DFT results

* In2Ga3P4Sb (R3m, rhombohedral), +0.8% biaxial strain in the (0001) plane: PBE0 calculated direct band gap 0.970 eV, strain energy per atom 1.471 meV per atom, mean biaxial stress (tension positive) 1.224 GPa
* AuMgBi (P3m1, trigonal): HSE06 calculated bandgap energy 0.00 eV
* NaVOCl4 (C2, monoclinic): HSE06+D3(BJ) (remark: doubtful) average electron effective mass 2.51 m0
* W2IrRh (Cmmm, orthorhombic): HSE06 (remark: doubtful: it includes the strain energy of another functional's geometry) E_f -0.28 eV/atom